DFT results

## (11-20) hexagonal Mo1 N2 V1 surface in P-6m2, #187, 5.6 Å thick film
r2SCAN results
remark: doubtful: it includes the strain energy of another functional's geometry
surface energy: 2.55 J/m2

## (100) rutile-type IrO<sub>2</sub> surface, 11.2 Å thick film
PBEsol results
surface energy: 2.28 J/m2

## (010) monoclinic C3 Ge1 Si4 surface in Cm, #8, 8.1 Å thick film
PBEsol results
remark: doubtful: it includes the strain energy of another functional's geometry
surface energy: 1.09 J/m2

## (110) B1 AlN surface, 4.3 Å thick film
PBE results
surface energy: 3.59 J/m2